Calculated properties

Compound & System & Functional & Remark & Result \\
\hline
Na-doped CdTe (F-43m, 4.5×10²⁰ cm⁻³, 3.12% of Cd sites substituted) & periodically repeated neutral impurity, at the pure host's r2SCAN+rVV10 lattice constants, SOC not included & HSE06 on r2SCAN geometries & not checked against measurements & number of delocalised holes introduced per dopant 1; theoretical band gap E$_{g}$ of the undoped host 1.543 eV \\
GaSb (F-43m) with Be on 3.12% of the Ga sites (5.5×10²⁰ cm⁻³) & periodic array of neutral dopants, at the undoped r2SCAN+rVV10 lattice, no spin-orbit coupling & TASK on r2SCAN geometries & not checked against measurements & number of delocalised holes introduced per dopant 1 \\
2H-MoSe2 (P63/mmc) with Sb on 2.08% of the Se sites (6.7×10²⁰ cm⁻³) & bulk layered crystal, periodic array of neutral dopants, at the undoped r2SCAN+rVV10 lattice, no spin-orbit coupling & LAK on r2SCAN+rVV10 geometries & not checked against measurements & number of delocalised holes introduced per dopant 1 \\
InAlP$_{2}$ (P-4m2) doped with zinc to 6.8×10²⁰ cm⁻³ (6.25% of the aluminum sites) & ordered-alloy model without spin-orbit coupling, periodic arrangement of neutral dopant atoms, undoped bulk r2SCAN cell dimensions & TASK on r2SCAN geometries & not checked against measurements & number of delocalised holes introduced per dopant 1 \\